First-principles data

HAsTe3 [R-3]
functional: RPBE+D3
remark: doubtful: it includes the strain energy of another functional's geometry
formation energy per atom: 0.29 eV atom⁻¹

HfSiN2O [P21, #4]
functional: r2SCAN meta-GGA
formation energy per atom: -1.99 eV atom⁻¹

Cu2NiCo [Cmmm, #65]
functional: DFT (PBE)
formation energy per atom: 0.13 eV atom⁻¹

Ga2TeSe [P-6m2, #187]
functional: PBE+D3(BJ)
formation energy per atom: -0.40 eV atom⁻¹